Computed values

With PBEsol (partly with r2SCAN force constants) + T-matrix and Boltzmann transport, we obtain for an Ir substitutional on Si (IrSi) in 3C-silicon carbide (+1 charge state, excluding phonon scattering by free carriers) (remark: the same calculation in r2SCAN missed its lab check on dopants that give free carriers; the defect's scattering is probably a little low; rough, as it's largely extrapolated to long waves; from a small supercell, whose images affect the defect strongly) a κph (T = 300 K, n_def = 1 × 10²¹ cm⁻³) of 42.7 W/(m·K).